DFT results

When Zr4SnPN2 (P-6m2) is calculated with PBEsol, the single-crystal elastic constant C33 is 304.1 GPa, the single-crystal elastic constant C44 is 122.3 GPa, the polycrystalline Poisson's ratio ν (Hill average) is 0.261, the speed of sound (longitudinal, polycrystalline) is 6.491 km/s, the speed of sound (shear waves, polycrystal) is 3.692 km/s and the Debye characteristic temperature from elastic data is 486.3 K.

When rhombohedral Hf2V3Pt (R-3m, #166) is calculated with PBEsol, the single-crystal elastic constant C33 is 332.9 GPa, the single-crystal elastic constant C44 is 90.01 GPa, the polycrystalline Poisson's ratio ν (Hill average) is 0.313, the speed of sound (longitudinal, polycrystalline) is 4.955 km/s, the speed of sound (shear waves, polycrystal) is 2.587 km/s and the Debye characteristic temperature from elastic data is 342.6 K.

When CaNiCuSi (P63mc) is calculated with PBEsol, the single-crystal elastic constant C33 is 111.6 GPa, the single-crystal elastic constant C44 is 24.68 GPa, the polycrystalline Poisson's ratio ν (Hill average) is 0.270, the speed of sound (longitudinal, polycrystalline) is 5.495 km/s, the speed of sound (shear waves, polycrystal) is 3.084 km/s and the Debye characteristic temperature from elastic data is 398.2 K.

We ran BEEF-vdW on tetragonal SrCo2In2 (I4/mmm, #139) and found that its single-crystal elastic constant C33 is 106.0 GPa, its single-crystal elastic constant C44 is 36.16 GPa, its polycrystalline Poisson's ratio ν (Hill average) is 0.304, its speed of sound (longitudinal, polycrystalline) is 3.981 km/s, its speed of sound (shear waves, polycrystal) is 2.113 km/s and its Debye characteristic temperature from elastic data is 253.5 K.

When tetragonal CaMgCu (I4mm, #107) is calculated with PBEsol, the single-crystal elastic constant C33 is 56.52 GPa, the single-crystal elastic constant C44 is 27.19 GPa, the ħω_p (directional average) is 5.323 eV, the in-plane Drude plasma frequency is 5.482 eV, the unscreened plasma frequency along c is 4.990 eV and the orientationally averaged ρλ figure of merit is 12.40 10⁻¹⁶ Ω m².

When tetragonal CaRuRhAs2 (I-4m2, #119) is calculated with optB88-vdW, the single-crystal elastic constant C33 is 62.42 GPa, the single-crystal elastic constant C44 is 9.90 GPa, the polycrystalline Poisson's ratio ν (Hill average) is 0.349, the speed of sound (longitudinal, polycrystalline) is 3.986 km/s, the speed of sound (shear waves, polycrystal) is 1.917 km/s and the Debye characteristic temperature from elastic data is 241.4 K.

We ran PBEsol on tetragonal Al4NAs2Bi (I-4, #82) and found that its single-crystal elastic constant C33 is 105.8 GPa, its single-crystal elastic constant C44 is 51.00 GPa, its polycrystalline Poisson's ratio ν (Hill average) is 0.296, its speed of sound (longitudinal, polycrystalline) is 5.172 km/s, its speed of sound (shear waves, polycrystal) is 2.786 km/s and its Debye characteristic temperature from elastic data is 338.1 K.

We ran HSE06 on tetragonal CaMgGe (P4/nmm, #129) and found that its single-crystal elastic constant C33 is 89.69 GPa, its single-crystal elastic constant C44 is 39.38 GPa, its polycrystalline Poisson's ratio ν (Hill average) is 0.186, its speed of sound (longitudinal, polycrystalline) is 5.603 km/s, its speed of sound (shear waves, polycrystal) is 3.480 km/s and its Debye characteristic temperature from elastic data is 397.0 K.

We ran rev-vdW-DF2 on trigonal ordered Ga0.5Al0.5Te0.5S0.5 (P3m1, #156) and found that its single-crystal elastic constant C33 is 27.52 GPa, its single-crystal elastic constant C44 is 7.71 GPa and its polycrystalline Poisson's ratio ν (Hill average) is 0.261.

When tetragonal InB3P4 (P-4m2, #115) is calculated with PBEsol, the single-crystal elastic constant C33 is 257.3 GPa, the single-crystal elastic constant C44 is 91.89 GPa, the polycrystalline Poisson's ratio ν (Hill average) is 0.239, the empirically estimated Vickers hardness is 12.40 GPa, the speed of sound (longitudinal, polycrystalline) is 7.799 km/s and the speed of sound (shear waves, polycrystal) is 4.566 km/s.

We ran PBEsol on tetragonal YAuZnAl2 (I4mm, #107) and found that its single-crystal elastic constant C33 is 148.1 GPa, its single-crystal elastic constant C44 is 53.30 GPa, its ħω_p (directional average) is 5.359 eV, its in-plane Drude plasma frequency is 5.483 eV, its unscreened plasma frequency along c is 5.102 eV and its orientationally averaged ρλ figure of merit is 13.13 10⁻¹⁶ Ω m².

When rhombohedral Ag3TiF7 (R3m, #160) is calculated with PBEsol, the single-crystal elastic constant C33 is 108.8 GPa, the single-crystal elastic constant C44 is 18.50 GPa, the polycrystalline Poisson's ratio ν (Hill average) is 0.405, the speed of sound (longitudinal, polycrystalline) is 3.987 km/s, the speed of sound (shear waves, polycrystal) is 1.590 km/s and the Debye characteristic temperature from elastic data is 227.9 K.

We ran rVV10 on rhombohedral Sn2Se3 (R-3m, #166) and found that its single-crystal elastic constant C33 is 47.50 GPa, its single-crystal elastic constant C44 is 3.30 GPa and its polycrystalline Poisson's ratio ν (Hill average) is 0.407.

We ran r2SCAN on Ca3N2 (P63/mmc) and found that its single-crystal elastic constant C33 is 106.0 GPa, its single-crystal elastic constant C44 is 42.91 GPa, its polycrystalline Poisson's ratio ν (Hill average) is 0.303, its speed of sound (longitudinal, polycrystalline) is 6.701 km/s, its speed of sound (shear waves, polycrystal) is 3.564 km/s and its Debye characteristic temperature from elastic data is 443.5 K.

When tetragonal V3Se2 (I4/mmm, #139) is calculated with rVV10, the single-crystal elastic constant C33 is 68.01 GPa, the single-crystal elastic constant C44 is 8.92 GPa and the polycrystalline Poisson's ratio ν (Hill average) is 0.288.

When Pt2ZnGa2 (P-3m1) is calculated with PBEsol, the single-crystal elastic constant C33 is 262.9 GPa, the single-crystal elastic constant C44 is 47.86 GPa, the ħω_p (directional average) is 6.470 eV, the in-plane Drude plasma frequency is 6.828 eV, the unscreened plasma frequency along c is 5.685 eV and the orientationally averaged ρλ figure of merit is 11.27 10⁻¹⁶ Ω m².

We ran PBEsol on ScIn2N3 (P3m1) and found that its single-crystal elastic constant C33 is 231.3 GPa, its single-crystal elastic constant C44 is 38.70 GPa, its polycrystalline Poisson's ratio ν (Hill average) is 0.345, its speed of sound (longitudinal, polycrystalline) is 5.915 km/s, its speed of sound (shear waves, polycrystal) is 2.878 km/s and its Debye characteristic temperature from elastic data is 390.0 K.

When tetragonal BeLiVO4 (I-4, #82) is calculated with PBEsol, the single-crystal elastic constant C33 is 104.2 GPa, the single-crystal elastic constant C44 is 44.50 GPa, the polycrystalline Poisson's ratio ν (Hill average) is 0.228, the speed of sound (longitudinal, polycrystalline) is 6.306 km/s, the speed of sound (shear waves, polycrystal) is 3.744 km/s and the Debye characteristic temperature from elastic data is 553.9 K.

We ran PBEsol on tetragonal Ta2Si (I4/mcm, #140) and found that its single-crystal elastic constant C33 is 353.9 GPa, its single-crystal elastic constant C44 is 135.5 GPa, its polycrystalline Poisson's ratio ν (Hill average) is 0.283, its speed of sound (longitudinal, polycrystalline) is 5.301 km/s, its speed of sound (shear waves, polycrystal) is 2.916 km/s and its Debye characteristic temperature from elastic data is 385.4 K.

We ran PBEsol on AgHfZn4 (P6/mmm) and found that its single-crystal elastic constant C33 is 180.4 GPa, its single-crystal elastic constant C44 is 33.40 GPa, its ħω_p (directional average) is 5.689 eV, its in-plane Drude plasma frequency is 5.048 eV, its unscreened plasma frequency along c is 6.793 eV and its orientationally averaged ρλ figure of merit is 11.32 10⁻¹⁶ Ω m².

We ran LDA on As2S2Se (R-3m) and found that its single-crystal elastic constant C33 is 47.47 GPa, its single-crystal elastic constant C44 is 32.60 GPa and its polycrystalline Poisson's ratio ν (Hill average) is 0.215.

We ran HSE06 on trigonal Mo4V2C3 (P31m, #157) and found that its single-crystal elastic constant C33 is 514.5 GPa, its single-crystal elastic constant C44 is 139.9 GPa, its polycrystalline Poisson's ratio ν (Hill average) is 0.254, its speed of sound (longitudinal, polycrystalline) is 7.893 km/s, its speed of sound (shear waves, polycrystal) is 4.532 km/s and its Debye characteristic temperature from elastic data is 660.4 K.

When V2CSn MAX phase (P63/mmc) is calculated with PBEsol, the single-crystal elastic constant C33 is 272.1 GPa, the single-crystal elastic constant C44 is 98.66 GPa, the polycrystalline Poisson's ratio ν (Hill average) is 0.265, the speed of sound (longitudinal, polycrystalline) is 5.922 km/s, the speed of sound (shear waves, polycrystal) is 3.350 km/s and the Debye characteristic temperature from elastic data is 469.9 K.

We ran PBEsol on trigonal LaMnAsO6 (P312, #149) and found that its single-crystal elastic constant C33 is 215.6 GPa, its single-crystal elastic constant C44 is 60.76 GPa, its largest atomic spin magnetic moment is 2.478 μ_B, its polycrystalline Poisson's ratio ν (Hill average) is 0.327, its speed of sound (longitudinal, polycrystalline) is 6.650 km/s and its speed of sound (shear waves, polycrystal) is 3.371 km/s.

We ran HSE06 on rhombohedral RbTlO (R3m, #160) and found that its single-crystal elastic constant C33 is 50.07 GPa, its single-crystal elastic constant C44 is 9.83 GPa, its polycrystalline Poisson's ratio ν (Hill average) is 0.311, its speed of sound (longitudinal, polycrystalline) is 2.415 km/s, its speed of sound (shear waves, polycrystal) is 1.265 km/s and its Debye characteristic temperature from elastic data is 144.9 K.

When MgCdC2N4 (R-3m) (1 + 1 superlattice) is calculated with vdW-DF, the single-crystal elastic constant C33 is 290.2 GPa, the single-crystal elastic constant C44 is 9.27 GPa and the polycrystalline Poisson's ratio ν (Hill average) is 0.371.

When tetragonal ZrPd (P4/nmm, #129) is calculated with PBEsol, the single-crystal elastic constant C33 is 213.7 GPa, the single-crystal elastic constant C44 is 65.66 GPa and the polycrystalline Poisson's ratio ν (Hill average) is 0.338.

When tetragonal Ta4WTi (P4/mmm, #123) is calculated with PBEsol, the single-crystal elastic constant C33 is 259.6 GPa, the single-crystal elastic constant C44 is 60.49 GPa, the ħω_p (directional average) is 6.941 eV, the in-plane Drude plasma frequency is 7.313 eV, the unscreened plasma frequency along c is 6.132 eV and the orientationally averaged ρλ figure of merit is 5.255 10⁻¹⁶ Ω m².

When hexagonal InScO3 (P63/mmc, #194) is calculated with LDA, the single-crystal elastic constant C33 is 273.7 GPa, the single-crystal elastic constant C44 is 67.30 GPa, the polycrystalline Poisson's ratio ν (Hill average) is 0.340, the speed of sound (longitudinal, polycrystalline) is 6.898 km/s, the speed of sound (shear waves, polycrystal) is 3.398 km/s and the Debye characteristic temperature from elastic data is 491.8 K.

We ran PBEsol on Ti4ZnInN2 (P-6m2) and found that its single-crystal elastic constant C33 is 260.8 GPa, its single-crystal elastic constant C44 is 103.9 GPa, its polycrystalline Poisson's ratio ν (Hill average) is 0.225, its speed of sound (longitudinal, polycrystalline) is 6.764 km/s, its speed of sound (shear waves, polycrystal) is 4.031 km/s and its Debye characteristic temperature from elastic data is 559.5 K.

We ran PBEsol on tetragonal La2CoGaSb (P4/mmm, #123) and found that its single-crystal elastic constant C33 is 192.5 GPa, its single-crystal elastic constant C44 is 35.85 GPa, its polycrystalline Poisson's ratio ν (Hill average) is 0.294, its speed of sound (longitudinal, polycrystalline) is 3.981 km/s, its speed of sound (shear waves, polycrystal) is 2.149 km/s and its Debye characteristic temperature from elastic data is 245.6 K.

When tetragonal CaPtP (I41md, #109) is calculated with HSE06, the single-crystal elastic constant C33 is 215.2 GPa, the single-crystal elastic constant C44 is 43.46 GPa, the polycrystalline Poisson's ratio ν (Hill average) is 0.326, the speed of sound (longitudinal, polycrystalline) is 4.649 km/s, the speed of sound (shear waves, polycrystal) is 2.361 km/s and the Debye characteristic temperature from elastic data is 292.6 K.